Computed values

r²SCAN gives F-43m InAs with [Sn_In] = 1.1×10²¹ cm⁻³ (6.25% of In sites) (r2SCAN+rVV10-optimized lattice of the undoped material, ordered uncharged dopants) (remark: not checked against measurements; rough, as the carriers share unlike valleys) an average linear lattice strain if the cell were allowed to relax of 0.347 %, a solute lattice expansion coefficient (linear strain per solute number density) of 3.12 Å3 and a computed bandgap shift caused solely by the dopants' lattice strain of -0.057 eV.

r²SCAN gives F-43m InAs with [Zn_In] = 1.1×10²¹ cm⁻³ (6.25% of In sites) (r2SCAN+rVV10-optimized lattice of the undoped material, ordered uncharged dopants) (remark: not checked against measurements) an average linear lattice strain if the cell were allowed to relax of -0.507 %, a solute lattice expansion coefficient (linear strain per solute number density) of -4.57 Å3 and a computed bandgap shift caused solely by the dopants' lattice strain of 0.084 eV.

r²SCAN gives Fd-3m Ge with [Tl_Ge] = 1.4×10²¹ cm⁻³ (3.12% of lattice sites) (periodic dopants in the neutral charge state, lattice vectors of the r2SCAN-relaxed undoped host) an average linear lattice strain if the cell were allowed to relax of 0.588 % and a solute lattice expansion coefficient (linear strain per solute number density) of 4.30 Å3.

r²SCAN gives SiC (polytype 3C, space group F-43m, dopant P, Si-site dopant occupancy 6.25%, concentration 3.0×10²¹ cm⁻³) (periodic dopants in the neutral charge state, lattice vectors of the r2SCAN-relaxed undoped host) (remark: not checked against measurements) an average linear lattice strain if the cell were allowed to relax of -0.261 %, a solute lattice expansion coefficient (linear strain per solute number density) of -0.86 Å3 and a computed bandgap shift caused solely by the dopants' lattice strain of -0.005 eV.

r²SCAN predicts that R3m-phase InGaZnO4 doped on the In site at Y/(Y + In) = 25 at.% (3.1×10²¹ Y atoms/cm³) (periodically doped crystal with unmixed Ga and Zn layers, dopants neutral, r2SCAN cell kept as before doping) (remark: not checked against measurements) has an average linear lattice strain if the cell were allowed to relax of 0.440 %, a stress-free strain along c of -0.446 %, a fractional change in lattice spacing normal to c if the supercell were relaxed of 0.884 %, a solute lattice expansion coefficient (linear strain per solute number density) of 1.44 Å3 and a computed bandgap shift caused solely by the dopants' lattice strain of -0.028 eV.

r²SCAN predicts that diamond-structure Ge (Fd-3m) in which B replaces 1.56% of the atoms (N_B = 6.8×10²⁰ cm⁻³) (periodic dopants in the neutral charge state, lattice vectors of the r2SCAN-relaxed undoped host) has an average linear lattice strain if the cell were allowed to relax of -0.496 % and a solute lattice expansion coefficient (linear strain per solute number density) of -7.25 Å3.

r²SCAN gives Fd-3m Si with [B_Si] = 1.5×10²¹ cm⁻³ (3.12% of lattice sites) (periodic dopants in the neutral charge state, lattice vectors of the r2SCAN-relaxed undoped host) an average linear lattice strain if the cell were allowed to relax of -0.909 % and a solute lattice expansion coefficient (linear strain per solute number density) of -5.87 Å3.

r²SCAN gives In2O3 (cubic, Ia-3) with 6.25% Sb occupancy of the In sublattice (1.9×10²¹ cm⁻³) (periodic array of neutral dopants, site beside 6 O, at the undoped r2SCAN lattice) (remark: not checked against measurements) an average linear lattice strain if the cell were allowed to relax of 0.400 %, a solute lattice expansion coefficient (linear strain per solute number density) of 2.09 Å3 and a computed bandgap shift caused solely by the dopants' lattice strain of -0.068 eV.

r²SCAN gives InP (F-43m) with C on 6.25% of the P sites (1.2×10²¹ cm⁻³) (periodic array of neutral dopants, at the undoped r2SCAN+rVV10 lattice) (remark: not checked against measurements) an average linear lattice strain if the cell were allowed to relax of -0.871 %, a solute lattice expansion coefficient (linear strain per solute number density) of -7.10 Å3 and a computed bandgap shift caused solely by the dopants' lattice strain of 0.153 eV.

r²SCAN predicts that SiGe (space group F-43m) doped with 3.7×10²⁰ cm⁻³ Al occupying 1.56% of the Si sublattice (periodically doped ordered alloy, neutral impurities, r2SCAN cell parameters from before doping) (remark: not checked against measurements) has an average linear lattice strain if the cell were allowed to relax of 0.054 %, a solute lattice expansion coefficient (linear strain per solute number density) of 1.49 Å3 and a computed bandgap shift caused solely by the dopants' lattice strain of 0.003 eV.

r²SCAN predicts that R3m-phase InGaZnO4 doped on the Zn site at Zr/(Zr + Zn) = 11.1 at.% (1.4×10²¹ Zr atoms/cm³) (periodically doped crystal with unmixed Ga and Zn layers, dopants neutral, r2SCAN cell kept as before doping) (remark: not checked against measurements) has an average linear lattice strain if the cell were allowed to relax of 0.728 %, a stress-free strain along c of 1.132 %, a fractional change in lattice spacing normal to c if the supercell were relaxed of 0.525 %, a solute lattice expansion coefficient (linear strain per solute number density) of 5.34 Å3 and a computed bandgap shift caused solely by the dopants' lattice strain of -0.094 eV.

r²SCAN predicts that SiGe (F-43m) with Bi on 1.56% of the Ge sites (3.7×10²⁰ cm⁻³) (ordered alloy, periodic array of neutral dopants, at the undoped r2SCAN lattice) (remark: not checked against measurements) has an average linear lattice strain if the cell were allowed to relax of 0.160 %, a solute lattice expansion coefficient (linear strain per solute number density) of 4.37 Å3 and a computed bandgap shift caused solely by the dopants' lattice strain of 0.007 eV.

r²SCAN gives Ge-doped GaN (P63mc, 2.08% of Ga sites substituted, 9.2×10²⁰ cm⁻³) (periodic dopants in the neutral charge state, lattice vectors of the r2SCAN-relaxed undoped host) (remark: not checked against measurements) an average linear lattice strain if the cell were allowed to relax of 0.131 %, a stress-free strain along c of 0.208 %, a fractional change in lattice spacing normal to c if the supercell were relaxed of 0.092 %, a solute lattice expansion coefficient (linear strain per solute number density) of 1.43 Å3 and a computed bandgap shift caused solely by the dopants' lattice strain of -0.030 eV.

r²SCAN predicts that Sn-doped β-Ga2O3 (C2/m, 2.5% of Ga sites substituted, 9.5×10²⁰ cm⁻³) (periodic array of neutral dopants, site beside 6 O, at the undoped r2SCAN lattice) (remark: not checked against measurements) has an average linear lattice strain if the cell were allowed to relax of 0.409 %, a lattice strain along a if the cell were freed of 0.451 %, a lattice strain along b if the cell were freed of 0.402 %, a lattice strain normal to a and b if the cell were freed of 0.374 %, a solute lattice expansion coefficient (linear strain per solute number density) of 4.30 Å3 and a computed bandgap shift caused solely by the dopants' lattice strain of -0.098 eV.

r²SCAN gives R3m-phase InGaZnO4 doped on the Zn site at Nb/(Nb + Zn) = 25 at.% (3.1×10²¹ Nb atoms/cm³) (periodically doped crystal with unmixed Ga and Zn layers, dopants neutral, r2SCAN cell kept as before doping) (remark: not checked against measurements) an average linear lattice strain if the cell were allowed to relax of 1.085 %, a stress-free strain along c of 1.515 %, a fractional change in lattice spacing normal to c if the supercell were relaxed of 0.870 %, a solute lattice expansion coefficient (linear strain per solute number density) of 3.54 Å3 and a computed bandgap shift caused solely by the dopants' lattice strain of -0.136 eV.

r²SCAN predicts that InAs (space group F-43m) doped with 5.6×10²⁰ cm⁻³ Se occupying 3.12% of the As sublattice (r2SCAN+rVV10-optimized lattice of the undoped material, ordered uncharged dopants) (remark: not checked against measurements; rough, as the carriers share unlike valleys) has an average linear lattice strain if the cell were allowed to relax of 0.225 %, a solute lattice expansion coefficient (linear strain per solute number density) of 4.05 Å3 and a computed bandgap shift caused solely by the dopants' lattice strain of -0.037 eV.